Q: What does GGA-PBEsol give for ScMoO₂ (112̄0) [#166] (10.6 Å thick) (remark: doubtful: the cells may differ in a second way, such as a distortion that only some of them made, so their differences needn't come from the stated change)?
A: The N(E) within ~0.2 eV of EF is 0.411 states/eV per atom.